Simulation summary

According to rev-vdW-DF2, AlHI2(ads) on RhAl(110) with Al/Rh termination (remark: this method missed its lab check on binding energies; a bond is so stretched that an adsorbate may be little more than its pieces; some starts fell apart, so it may be short-lived) has a free energy of adsorption with harmonic vibrational contributions at 200 °C and 10 Pa of -1.78 eV, a free energy of adsorption with harmonic vibrational contributions at 300 °C and 10 Pa of -1.52 eV and a free energy of adsorption with harmonic vibrational contributions at 400 °C and 10 Pa of -1.26 eV. According to rev-vdW-DF2, NO adsorbed on the Al-terminated Al3Ti(110) surface (remark: this method missed its lab check on binding energies) has a free energy of adsorption with harmonic vibrational contributions at 200 °C and 10 Pa of -1.82 eV, a free energy of adsorption with harmonic vibrational contributions at 300 °C and 10 Pa of -1.56 eV and a free energy of adsorption with harmonic vibrational contributions at 400 °C and 10 Pa of -1.30 eV. At the RPBE//rev-vdW-DF2 level, C2H4 adsorbed on Co/Si-terminated CoSi2(110) (remark: the same calculation in rev-vdW-DF2 missed its lab check on binding energies) shows a free energy of adsorption with harmonic vibrational contributions at 200 °C and 10 Pa of 0.42 eV, a free energy of adsorption with harmonic vibrational contributions at 300 °C and 10 Pa of 0.68 eV and a free energy of adsorption with harmonic vibrational contributions at 400 °C and 10 Pa of 0.93 eV. At the r²SCAN+rVV10//rev-vdW-DF2 level, iPr-dad adsorbed on Ni/Si-terminated NiSi(111) (iPr-dad: 1,4-diisopropyl-1,4-diazabutadiene) (remark: the same calculation in rev-vdW-DF2 missed its lab check on binding energies; the surface itself rearranges) shows a free energy of adsorption with harmonic vibrational contributions at 200 °C and 10 Pa of -2.36 eV, a free energy of adsorption with harmonic vibrational contributions at 300 °C and 10 Pa of -2.02 eV and a free energy of adsorption with harmonic vibrational contributions at 400 °C and 10 Pa of -1.69 eV.